Relaxed structures from a DFT study of interstitial Ag in Al7BN8 (Cm)

They can include metastable forms and reference structures, such as a clean host or a free molecule. Learned potentials proposed many of the starting structures, and made any amorphous part.

A periodic cell (AgAl42B6N48, charge +1), relaxed in r2SCAN with forces of up to 0.24 eV/Å left:
97
Lattice="9.7657 0 0.0055 4.8829 -9.1373 0.0027 -0.0177 0 -10.5579" pbc="T T T"
Al 4.958 -6.084 -10.516
Al 9.722 -6.095 -10.513
N 12.844 -6.09 -10.515
Al 9.841 -3.054 -10.515
Al 4.837 -3.046 -10.515
N 7.96 -3.047 -10.517
N 2.975 -0.002 -10.48
Al 9.721 -0.001 -10.533
N 7.73 0 -10.443
Al 4.784 0 -10.311
N 5.412 -7.636 -9.622
Al 7.288 -7.628 -9.599
N 10.31 -7.583 -9.557
Al 2.455 -4.575 -9.634
Al 7.338 -4.566 -9.635
N 10.343 -4.593 -9.617
N 5.462 -4.545 -9.619
N 5.427 -1.556 -9.563
Al 2.407 -1.514 -9.601
N 10.295 -1.502 -9.618
Al 12.18 -7.49 -9.507
Al 7.296 -1.647 -9.511
N 7.876 -7.746 -7.776
Al 4.922 -7.597 -7.829
Al 9.785 -7.609 -7.779
N 3.003 -4.678 -7.816
Al 4.917 -4.581 -7.846
Al 9.8 -4.559 -7.842
N 7.886 -4.464 -7.817
Al 4.905 -1.528 -7.783
Al 9.802 -1.541 -7.825
N 2.996 -1.395 -7.777
N 12.776 -7.471 -7.739
N 7.891 -1.673 -7.743
N 5.52 -6.082 -6.988
Al 7.355 -6.09 -6.962
N 10.558 -6.074 -6.983
B 12.205 -6.028 -6.987
Al 2.471 -3.051 -6.965
N 5.673 -3.063 -6.987
B 7.321 -3.115 -6.99
N 10.403 -3.056 -6.986
N 0.799 0 -7.022
B 2.435 -0.003 -6.991
N 5.528 0.001 -6.959
Al 7.366 -0.003 -6.964
N 12.738 -6 -5.485
N 7.853 -3.142 -5.489
N 3.005 -0.002 -5.408
Al 4.878 -6.085 -5.267
Al 9.758 -3.056 -5.266
Al 0.154 -0.002 -5.263
Al 9.769 -9.136 -5.239
N 8.017 -6.098 -5.247
Al 9.87 -6.066 -5.229
Al 4.99 -3.07 -5.23
N 3.135 -3.043 -5.249
N 8.011 -0.001 -5.219
Al 12.241 -7.484 -4.506
Al 7.356 -1.656 -4.511
N 5.561 -7.592 -4.406
Al 7.41 -7.603 -4.382
Al 2.526 -1.538 -4.385
N 10.443 -1.549 -4.404
N 10.373 -7.628 -4.309
N 5.489 -4.601 -4.315
Al 7.375 -4.631 -4.333
Al 2.492 -4.51 -4.335
N 10.373 -4.538 -4.312
N 5.489 -1.505 -4.313
N 8.133 -2.028 -2.852
N 13.014 -7.115 -2.845
Ag 7.9 0 -2.691
Al 5.078 -7.487 -2.634
Al 9.963 -1.654 -2.632
Al 9.782 -7.567 -2.541
N 7.888 -7.536 -2.501
N 7.916 -4.823 -2.474
Al 9.816 -4.589 -2.543
Al 4.935 -4.549 -2.545
N 3.033 -4.32 -2.476
N 3.007 -1.608 -2.505
Al 4.902 -1.574 -2.544
N 5.741 -6.051 -1.681
B 7.34 -6.091 -1.676
N 10.421 -6.101 -1.669
Al 12.255 -5.943 -1.694
Al 7.373 -3.199 -1.698
N 10.625 -3.088 -1.678
B 2.458 -3.047 -1.68
N 5.54 -3.036 -1.67
N 0.56 -0.001 -1.741
Al 2.438 -0.004 -1.68
N 5.54 0.001 -1.502
B 6.874 0.001 -1.006
N 7.854 -6.116 -0.084
N 2.97 -3.027 -0.084

A periodic cell (AgAl105B15N120, charge +1), relaxed in r2SCAN:
241
Lattice="9.7746 -9.1373 5.2844 -9.7746 -9.1373 -5.2844 4.8652 -9.1373 -10.5552" pbc="T T T"
Al 0.063 -22.852 -13.138
Al 0.073 -19.785 -13.133
N -1.843 -19.666 -13.068
N -1.843 -16.884 -13.068
Al -4.824 -16.755 -13.126
Al 0.073 -16.764 -13.133
Al 0.063 -13.698 -13.138
N 0.809 -21.325 -12.296
B -2.429 -18.275 -12.274
N 0.67 -18.275 -12.259
N -4.225 -15.252 -12.261
Al -2.388 -15.243 -12.252
N 0.809 -15.225 -12.296
N 2.989 -21.403 -10.81
N 2.989 -15.146 -10.81
N -1.89 -18.275 -10.665
N -1.902 -12.195 -10.659
N 3.123 -24.386 -10.534
Al 0.11 -21.332 -10.537
Al 0.005 -18.275 -10.546
N 3.156 -18.275 -10.533
Al -4.892 -15.242 -10.548
N -1.756 -15.235 -10.522
Al 0.109 -15.218 -10.537
Al -0.007 -12.189 -10.542
N 3.122 -12.164 -10.534
Al 4.862 -9.138 -10.529
Al 2.498 -19.922 -9.82
Al 2.498 -16.628 -9.82
N 5.58 -19.828 -9.708
N 5.581 -16.721 -9.709
N 5.489 -25.915 -9.62
Al 2.504 -22.896 -9.641
N 5.478 -22.814 -9.618
N 0.63 -19.778 -9.615
N 0.63 -16.772 -9.615
N -4.265 -16.732 -9.628
Al -2.394 -16.729 -9.64
N -4.282 -13.736 -9.629
Al -2.401 -13.747 -9.633
N 0.622 -13.69 -9.624
Al 2.504 -13.654 -9.641
N 5.478 -13.736 -9.618
N 0.594 -10.682 -9.633
Al 2.476 -10.681 -9.636
N 5.489 -10.635 -9.62
N 3.27 -20.311 -8.151
N 3.27 -16.238 -8.151
Ag 3.051 -18.274 -7.988
Al 5.111 -19.938 -7.933
Al 5.112 -16.611 -7.934
Al -4.815 -13.697 -7.851
Al 0.054 -10.643 -7.855
N 3.028 -23.11 -7.777
Al 4.945 -22.891 -7.841
N 7.929 -22.731 -7.783
Al 0.051 -19.862 -7.848
N 7.892 -19.922 -7.795
Al 9.809 -19.812 -7.834
Al 0.051 -16.688 -7.849
Al 9.808 -16.738 -7.833
N -1.837 -16.637 -7.79
N 7.892 -16.627 -7.795
N -1.847 -13.837 -7.792
N 7.929 -13.818 -7.783
Al 0.068 -13.7 -7.85
Al 4.944 -13.659 -7.841
N 3.028 -13.44 -7.777
N 3.033 -10.752 -7.796
Al -4.815 -10.673 -7.848
Al 4.95 -10.658 -7.842
N -1.866 -10.533 -7.809
N 3.033 -7.523 -7.796
N -6.736 -10.801 -7.747
Al 2.509 -21.488 -6.991
N 5.758 -21.389 -6.976
B 7.347 -21.377 -6.963
N 0.67 -21.332 -6.971
N 10.41 -21.324 -6.98
N 5.464 -18.274 -7.036
Al 7.351 -18.275 -6.988
N 10.563 -18.275 -7
N -4.057 -15.231 -7.014
B -2.438 -15.222 -6.987
N 0.669 -15.217 -6.971
N 5.758 -15.16 -6.976
B 7.347 -15.173 -6.962
N 10.41 -15.226 -6.979
Al 2.508 -15.062 -6.991
B -7.315 -12.193 -6.959
N -4.228 -12.184 -6.992
Al -2.387 -12.181 -6.983
N 0.809 -12.165 -7.015
N 5.549 -12.161 -6.977
Al 7.387 -12.169 -6.968
B 2.465 -12.14 -7.021
N -4.076 -9.137 -7.016
B -2.441 -9.137 -7.002
N 0.645 -9.138 -6.993
Al 2.486 -9.138 -6.97
N 5.717 -9.138 -6.998
N 0.683 -18.275 -6.793
B 2.013 -18.275 -6.291
N 12.736 -18.275 -5.39
N -1.915 -15.235 -5.399
N 7.872 -15.217 -5.374
N -6.792 -12.187 -5.382
N 2.987 -12.164 -5.383
N -1.909 -9.137 -5.414
N 2.987 -6.11 -5.383
N 3.119 -21.32 -5.25
Al 4.879 -18.274 -5.277
N 7.984 -18.275 -5.26
Al -0.022 -15.214 -5.261
Al 9.768 -15.224 -5.257
Al -4.89 -12.181 -5.273
N -1.744 -12.184 -5.263
Al 0.134 -12.175 -5.259
Al 4.883 -12.17 -5.263
Al -4.755 -9.137 -5.252
Al -0.008 -9.137 -5.279
N 3.141 -9.137 -5.251
Al 0.133 -6.1 -5.259
Al 5.006 -21.333 -5.247
N 2.875 -18.274 -5.17
Al 9.871 -18.275 -5.246
N 3.119 -15.229 -5.25
Al 5.006 -15.216 -5.247
N 8.019 -12.178 -5.238
N -6.633 -9.138 -5.241
Al 5.015 -9.137 -5.246
Al -0.056 -18.275 -5.041
N 5.468 -19.769 -4.361
Al 7.367 -19.771 -4.364
N 5.468 -16.78 -4.361
Al 7.367 -16.779 -4.364
Al 12.251 -16.732 -4.351
N -4.268 -13.676 -4.36
Al -2.393 -13.671 -4.382
N 0.622 -13.728 -4.359
Al 2.502 -13.707 -4.355
N -4.266 -10.684 -4.359
Al -2.385 -10.691 -4.378
Al 7.382 -10.684 -4.356
Al -7.27 -10.627 -4.351
N 0.619 -10.631 -4.365
Al 2.498 -10.621 -4.36
Al 2.498 -7.653 -4.361
Al -7.27 -7.648 -4.351
N -4.266 -7.59 -4.359
Al -2.384 -7.583 -4.378
N 0.619 -7.644 -4.365
Al 2.502 -4.567 -4.355
N 0.622 -4.547 -4.359
N 0.569 -19.843 -4.3
Al -2.442 -16.758 -4.334
N 0.569 -16.707 -4.3
N 10.369 -16.731 -4.348
N 5.493 -13.676 -4.344
Al 7.374 -13.666 -4.349
N 10.396 -13.723 -4.34
N 5.51 -10.68 -4.344
Al 2.44 -19.933 -4.235
Al 2.44 -16.616 -4.234
Al 9.829 -16.77 -2.571
Al 4.959 -16.738 -2.564
Al 0.075 -13.698 -2.584
Al 4.959 -13.714 -2.567
Al 9.843 -13.712 -2.565
N -1.843 -13.61 -2.56
Al 0.087 -10.674 -2.591
Al 4.963 -10.647 -2.572
Al 0.087 -7.601 -2.591
Al 4.963 -7.627 -2.573
N -1.843 -4.665 -2.56
Al 0.075 -4.577 -2.584
N -1.864 -16.881 -2.506
N 7.908 -16.879 -2.524
Al 0.042 -16.746 -2.515
N 3.039 -16.611 -2.463
N 3.046 -13.834 -2.512
N 7.928 -13.575 -2.508
N -1.829 -10.786 -2.545
N 7.938 -10.775 -2.506
N 3.052 -10.535 -2.521
N 3.052 -7.739 -2.521
N -1.829 -7.488 -2.545
N 3.045 -4.439 -2.512
B -2.407 -12.236 -1.756
N 0.847 -9.137 -1.764
B -2.407 -6.039 -1.756
N 0.652 -18.275 -1.697
Al 2.494 -18.274 -1.669
B 12.24 -15.273 -1.737
Al -2.391 -15.229 -1.699
N 0.824 -15.219 -1.711
B 2.459 -15.219 -1.674
N 5.547 -15.227 -1.708
Al 7.388 -15.23 -1.698
N 10.583 -15.247 -1.731
N 0.675 -12.19 -1.736
Al 2.51 -12.183 -1.706
N 5.718 -12.18 -1.729
B 7.337 -12.19 -1.703
Al -2.352 -9.137 -1.733
B 2.48 -9.137 -1.735
N 5.557 -9.137 -1.713
Al 7.384 -9.137 -1.688
N 0.675 -6.085 -1.737
Al 2.51 -6.091 -1.706
N 0.824 -3.056 -1.711
Al -2.391 -3.046 -1.7
N 2.983 -15.225 -0.097
N 7.859 -12.177 -0.115
N 3.028 -9.137 -0.145
Al 0.132 -15.229 0.043
Al 4.885 -15.232 0.011
N 8.03 -15.228 0.022
Al 0.026 -12.191 -0.02
N 3.155 -12.206 0.015
Al 5.019 -12.198 0.024
Al 9.753 -12.198 0.023
Al 0.201 -9.138 -0.006
Al 4.907 -9.137 0.003
Al 0.026 -6.084 -0.021
N 3.155 -6.069 0.015
Al 5.019 -6.077 0.023
Al 0.132 -3.046 0.043
N 7.917 -9.137 0.079
Al 2.501 -13.672 0.93
N 5.507 -13.737 0.924
Al 7.381 -13.741 0.902
Al 2.569 -10.689 0.878
N 5.469 -10.648 0.939
Al 2.57 -7.586 0.878
N 5.469 -7.627 0.939
Al 2.501 -4.604 0.93
Al 7.333 -10.655 0.951
Al 9.817 -10.666 2.769
N 7.911 -10.532 2.778
B 7.329 -9.137 3.582

A periodic cell (AgAl105B15N120, atomic moments summing to 0.6 μB), relaxed in r2SCAN with forces of up to 0.13 eV/Å left:
241
Lattice="9.7746 -9.1373 5.2844 -9.7746 -9.1373 -5.2844 4.8652 -9.1373 -10.5552" pbc="T T T"
Al -4.897 -18.279 -15.826
Al 0.03 -19.77 -13.12
N -1.858 -16.844 -13.082
Al 0.056 -16.754 -13.127
Al -4.838 -16.731 -13.141
Al 0.057 -13.708 -13.127
N -1.883 -19.544 -13.039
N 0.879 -21.258 -12.26
N 0.653 -18.262 -12.265
B -2.431 -18.247 -12.302
N -4.245 -15.227 -12.277
Al -2.404 -15.231 -12.256
N 0.825 -15.23 -12.284
N 2.988 -21.306 -10.657
N -1.907 -18.25 -10.663
N 2.991 -15.226 -10.666
N -1.908 -12.2 -10.669
Al -4.901 -15.228 -10.564
Al -0.012 -12.193 -10.552
N 3.098 -24.363 -10.544
Al 0.126 -21.303 -10.53
Al 4.88 -21.312 -10.54
Al -0.011 -18.26 -10.55
N 3.131 -18.265 -10.526
N -1.753 -15.226 -10.534
Al 0.121 -15.227 -10.533
Al 4.89 -15.225 -10.541
N 3.128 -12.185 -10.527
N 5.478 -25.909 -9.633
Al 2.477 -22.868 -9.65
N 5.48 -22.82 -9.633
N 0.613 -19.759 -9.628
Al 2.491 -19.753 -9.634
N 5.506 -19.81 -9.627
N 0.619 -16.768 -9.631
Al 2.494 -16.774 -9.638
N -4.276 -16.722 -9.65
Al -2.397 -16.711 -9.646
N 5.512 -16.725 -9.609
N -4.274 -13.734 -9.65
Al -2.395 -13.741 -9.645
N 0.615 -13.684 -9.633
Al 2.489 -13.677 -9.642
N 5.511 -13.724 -9.613
N 0.601 -10.687 -9.634
Al 2.482 -10.696 -9.638
N 5.502 -10.642 -9.628
N 8.159 -17.267 -8.162
N 8.202 -13.135 -8.221
Al 4.938 -22.859 -7.856
Al 0.069 -19.801 -7.855
Al 4.954 -19.796 -7.852
Al 0.073 -16.736 -7.86
Ag 7.904 -15.201 -7.908
Al -4.808 -13.694 -7.876
Al 0.073 -13.717 -7.859
Al -4.819 -10.67 -7.867
Al 4.95 -10.651 -7.854
Al 0.065 -10.649 -7.856
N 3.018 -22.969 -7.808
N 7.916 -22.753 -7.796
N 7.907 -20.064 -7.774
Al 9.821 -19.832 -7.842
N 3.038 -19.664 -7.793
N 3.047 -16.869 -7.791
Al 4.955 -16.787 -7.821
N -1.839 -16.626 -7.807
N -1.838 -13.828 -7.806
Al 4.934 -13.655 -7.832
N 3.033 -13.579 -7.795
N -6.737 -10.753 -7.849
N 3.03 -10.785 -7.798
N -1.848 -10.534 -7.8
N 3.015 -7.484 -7.809
B 7.347 -21.358 -7.02
N 0.653 -21.314 -6.992
Al 2.495 -21.318 -6.988
N 5.691 -21.336 -7.017
N 10.43 -21.338 -6.982
Al 7.393 -18.425 -6.997
N 0.825 -18.267 -7.013
B 2.45 -18.269 -6.991
N 5.554 -18.288 -6.972
N 10.644 -18.332 -6.981
N -4.042 -15.229 -7.048
B -2.41 -15.229 -7.021
N 0.669 -15.227 -7.002
Al 2.5 -15.226 -6.974
N 10.347 -15.223 -7.029
N -4.222 -12.179 -7.016
Al -2.386 -12.181 -6.989
N 0.821 -12.183 -7.015
B 2.444 -12.181 -6.996
N 5.533 -12.158 -6.978
B -7.301 -12.133 -7.043
Al 7.381 -12.088 -6.979
N -4.073 -9.149 -6.993
B -2.436 -9.142 -6.967
N 0.65 -9.137 -6.993
Al 2.491 -9.134 -6.988
N 5.685 -9.115 -7.015
N 5.526 -15.22 -6.806
B 6.848 -14.818 -6.215
N -6.778 -12.11 -5.557
N 2.967 -18.266 -5.4
N 12.757 -18.281 -5.376
N -1.851 -15.231 -5.435
N 2.963 -12.189 -5.399
N -1.912 -9.145 -5.381
N 2.971 -6.091 -5.417
N 3.135 -21.318 -5.267
Al 5.014 -21.327 -5.262
Al 0.127 -18.286 -5.261
Al 4.864 -18.289 -5.264
N 8.003 -18.277 -5.255
Al 9.887 -18.278 -5.251
Al 0.026 -15.229 -5.285
Al 9.725 -15.219 -5.27
Al -4.877 -12.187 -5.295
N -1.733 -12.16 -5.27
Al 0.13 -12.167 -5.261
Al 4.86 -12.171 -5.267
N -6.638 -9.131 -5.254
Al -0.012 -9.136 -5.274
N 3.134 -9.137 -5.267
Al 5.012 -9.13 -5.262
Al 0.123 -6.091 -5.255
N 3.016 -15.229 -5.202
N 8.025 -12.157 -5.236
Al -4.763 -9.144 -5.24
Al 4.825 -15.245 -5.063
N 7.766 -15.241 -5.118
N 0.615 -19.826 -4.362
Al 2.49 -19.829 -4.385
N 5.501 -19.779 -4.358
Al 7.381 -19.789 -4.36
Al -2.323 -16.774 -4.406
N 10.352 -16.717 -4.362
Al 12.245 -16.72 -4.366
N -4.158 -13.684 -4.447
Al -2.314 -13.682 -4.412
N 10.361 -13.729 -4.359
Al -2.397 -10.699 -4.352
N 5.501 -10.68 -4.359
Al 7.384 -10.656 -4.357
Al -7.253 -10.63 -4.355
N 0.617 -10.628 -4.36
Al 2.491 -10.625 -4.383
Al -7.279 -7.641 -4.363
Al -2.388 -7.585 -4.355
N 0.613 -7.638 -4.362
Al 2.495 -7.645 -4.383
N 0.613 -4.543 -4.364
Al 2.495 -4.536 -4.383
Al 7.319 -16.866 -4.263
N 5.439 -16.804 -4.297
N 0.579 -16.739 -4.344
Al 2.444 -16.745 -4.33
N 0.579 -13.717 -4.345
Al 2.446 -13.712 -4.332
N 5.438 -13.664 -4.299
Al 7.333 -13.572 -4.261
N -4.286 -10.695 -4.343
N -4.269 -7.592 -4.35
Al -4.644 -13.569 -2.675
Al 0.051 -16.764 -2.562
Al 9.832 -16.766 -2.57
Al 0.053 -13.691 -2.562
Al 9.837 -13.686 -2.569
Al 0.081 -10.666 -2.582
Al 4.957 -10.65 -2.584
N 3.039 -10.563 -2.561
N 3.05 -7.742 -2.553
Al 0.087 -7.6 -2.579
Al 4.966 -7.625 -2.592
Al 0.087 -4.58 -2.581
N 3.05 -4.444 -2.556
N -1.863 -16.873 -2.525
N 7.911 -16.903 -2.465
Al 4.926 -16.757 -2.516
N 3.017 -16.625 -2.5
N 3.018 -13.832 -2.501
Al 4.926 -13.704 -2.517
N -1.86 -13.583 -2.527
N 7.915 -13.552 -2.462
N -1.825 -10.771 -2.514
N 7.928 -10.781 -2.511
N -1.829 -7.483 -2.516
N -1.829 -4.699 -2.517
B 2.474 -9.181 -1.754
N 0.653 -18.276 -1.71
Al 2.492 -18.279 -1.693
Al -2.411 -15.226 -1.713
N 0.81 -15.228 -1.731
B 2.44 -15.23 -1.701
N 5.534 -15.23 -1.694
Al 7.377 -15.228 -1.679
N 10.575 -15.227 -1.735
B 12.213 -15.228 -1.722
N 0.655 -12.178 -1.709
Al 2.494 -12.18 -1.697
N 5.704 -12.172 -1.713
B 7.342 -12.176 -1.683
B -2.407 -12.13 -1.692
Al -2.373 -9.126 -1.7
N 0.826 -9.138 -1.743
N 5.554 -9.14 -1.735
Al 7.39 -9.134 -1.705
B -2.411 -6.091 -1.717
N 0.68 -6.09 -1.706
Al 2.524 -6.092 -1.742
Al -2.371 -3.055 -1.701
N 0.821 -3.041 -1.747
N 3.001 -9.206 -0.257
N 2.98 -15.23 -0.115
N 7.863 -12.174 -0.097
Al 0.117 -15.227 0.024
Al 4.88 -15.231 0.027
N 8.021 -15.229 0.04
N 3.14 -12.195 0.025
Al 5.014 -12.18 0.04
Al 9.764 -12.182 0.01
N 8.038 -9.155 0.015
Al 0.135 -9.138 0.022
Al 4.902 -9.136 -0.016
N 3.174 -6.093 -0.004
Al 5.077 -6.092 -0.004
Al 0.133 -3.036 0.019
Al 2.521 -4.463 0.732
Al 2.522 -7.715 0.752
N 5.602 -7.64 0.846
Al 2.496 -13.682 0.92
N 5.505 -13.73 0.934
Al 7.386 -13.736 0.929
Al 2.523 -10.698 0.917
N 5.492 -10.628 0.935
Al 7.381 -10.62 0.928
Al 5.109 -7.74 2.619
Al 9.853 -10.65 2.7
N 7.945 -10.545 2.768
B 7.364 -9.182 3.59

A periodic cell (AgAl42B6N48, atomic moments summing to 0.7 μB), relaxed in r2SCAN with forces of up to 0.23 eV/Å left:
97
Lattice="9.7657 0 0.0055 4.8829 -9.1373 0.0027 -0.0177 0 -10.5579" pbc="T T T"
Al 4.873 -9.127 -10.548
N 8.102 -6.24 -10.49
Al 4.807 -6.104 -10.476
Al 9.843 -3.029 -10.527
N 3.092 -0.038 -10.5
Al 4.965 -0.031 -10.507
Al 9.98 -6.102 -10.374
N 12.668 -6.097 -10.419
N 5.491 -4.596 -9.662
Al 7.402 -4.605 -9.677
Al 7.355 -1.569 -9.656
Al 7.372 -7.698 -9.573
N 10.395 -7.684 -9.561
Al 12.234 -7.655 -9.574
N 5.473 -7.613 -9.63
Al 2.455 -4.543 -9.582
N 10.372 -4.518 -9.575
N 5.477 -1.576 -9.634
Al 2.466 -1.522 -9.624
N 10.354 -1.489 -9.627
Al 4.963 -4.584 -7.858
Al 4.928 -1.519 -7.868
Al 9.816 -1.528 -7.851
Al 9.817 -7.653 -7.813
Al 4.944 -7.604 -7.833
N 12.802 -7.499 -7.759
N 3.04 -4.689 -7.773
N 7.895 -4.466 -7.819
Al 9.801 -4.537 -7.823
N 7.903 -1.638 -7.842
N 3.017 -1.4 -7.787
N 7.9 -7.776 -7.739
N 5.693 -9.136 -7.003
N 5.536 -6.093 -6.978
Al 7.371 -6.104 -6.961
N 10.569 -6.091 -7.022
B 12.218 -6.093 -6.99
Al 2.479 -3.036 -6.972
N 5.68 -3.038 -7.046
B 7.318 -3.007 -7.041
N 10.406 -3.029 -6.978
B 2.438 0 -6.972
N 5.531 -0.031 -6.98
Al 7.373 -0.024 -6.974
N 7.82 -2.985 -5.542
N 12.757 -6.087 -5.405
N 2.954 -0.006 -5.368
Al 4.884 -6.085 -5.26
Al 9.864 -6.083 -5.264
N 3.123 -3.019 -5.259
Al 4.991 -3.008 -5.29
Al 9.709 -3.042 -5.269
Al 4.851 -0.018 -5.28
N 8.032 -0.007 -5.259
Al 5.023 -9.134 -5.246
N 7.984 -6.071 -5.214
Al 7.343 -4.471 -4.482
N 10.393 -7.642 -4.44
Al 12.241 -7.643 -4.447
N 5.439 -4.55 -4.372
N 10.395 -4.551 -4.423
Al 2.455 -4.524 -4.432
N 5.499 -7.585 -4.304
Al 7.417 -7.587 -4.287
Al 2.454 -1.56 -4.35
N 10.34 -1.552 -4.334
N 5.486 -1.489 -4.337
Al 7.382 -1.498 -4.349
N 8.123 -3.957 -2.94
Al 4.755 -7.674 -2.603
Al 10.138 -7.723 -2.636
N 12.571 -7.744 -2.556
N 2.83 -4.35 -2.56
Al 4.712 -4.416 -2.65
Al 9.853 -4.446 -2.648
Al 4.904 -1.512 -2.569
Al 9.789 -1.497 -2.559
N 8.221 -7.764 -2.5
N 2.999 -1.675 -2.51
N 7.899 -1.239 -2.487
Ag 6.837 -5.612 -2.03
N 4.792 -6.052 -1.759
N 5.531 -9.088 -1.724
N 10.088 -6.093 -1.694
Al 12.564 -6.049 -1.694
B 2.384 -3.01 -1.735
N 5.494 -3.029 -1.729
N 10.575 -2.983 -1.69
Al 7.352 -2.873 -1.744
Al 2.499 -0.064 -1.675
N 5.719 -0.068 -1.665
B 7.304 -0.018 -1.699
B 8.563 -6.552 -1.493
N 2.988 -3.058 -0.098
N 7.886 0.001 -0.102
Al 4.881 -3.067 0.004
N 7.986 -3.07 -0.009
